{"compound": "LiYSe2", "space_group": "R-3m", "method": "r2SCAN+rVV10", "remark": "without LO-TO splitting", "highest zone-center phonon [cm-1]": 275}
{"compound": "copper scandium oxide (CuScO2)", "space_group": "R-3m", "method": "HSE06", "remark": "without LO-TO splitting", "highest zone-center phonon [cm-1]": 528}
{"compound": "Lu2CdSe4", "space_group": "Fd-3m", "method": "r2SCAN+rVV10", "remark": "without LO-TO splitting", "highest zone-center phonon [cm-1]": 214}
{"compound": "LiTa(BO3)2", "space_group": "R-3", "method": "HSE06", "remark": "without LO-TO splitting", "highest zone-center phonon [cm-1]": 1253}
{"compound": "BeGeF4", "space_group": "P2_1", "method": "r2SCAN", "remark": "without LO-TO splitting", "highest zone-center phonon [cm-1]": 883}
{"compound": "LiBr3·H2O", "space_group": "Cm", "method": "r2SCAN+rVV10", "remark": "without LO-TO splitting", "highest zone-center phonon [cm-1]": 3728}
{"compound": "MgClF", "space_group": "P4/nmm", "method": "r2SCAN", "remark": "without LO-TO splitting", "highest zone-center phonon [cm-1]": 476}
{"compound": "elpasolite K2NaScF6", "method": "r2SCAN+rVV10", "remark": "without LO-TO splitting", "highest zone-center phonon [cm-1]": 550}